According to DFT-HSE06, B1 indium monoselenide (+3% uniaxial strain along [001]) has a lowest optical phonon at the zone centre (negative if imaginary) of 35.54 cm⁻¹.
At the r2SCAN50 level, Al2As5In3 in No. 160 (+3% uniaxial strain along [0001]) shows a calculated band gap of 3.09 eV.
According to DFT-PBEsol, Au2CsF8Li in No. 44 has a hole mass (harmonic mean over directions) of 2.452 m_e.
At the DFT-HSE06 level, cubic Laves phase Cr2Nb (-1.2% uniaxial strain along [110]) shows a calculated band gap of 0.00 eV.
According to DFT-PBEsol, La7Tl in No. 225 has a formation energy of -0.12 eV/atom.
According to SevenNet-l3i5 (machine-learned potential), VNb2Rh3 in P4/mmm has a formation energy of -0.39 eV/atom.
According to SCAN+rVV10, silver(II) oxide (AgO) in No. 131 has a formation energy of -0.24 eV/atom. As measured, Ag2O2 (P21/c) has a formation enthalpy of -5.8 kcal/mol, or -0.0629 eV/atom (298 K).
At the DFT-PBEsol level, As3Ga3InSb in No. 38 (at 0.5 GPa) shows a volume of 25.2 Å³/atom.